According to r2SCAN+D3(BJ), Sc replacing Zr (next to 6 S) in Hf₃Zr₂S₆Se₄ (#156) (1 in 6) has an energy of substitution of 0.7 eV.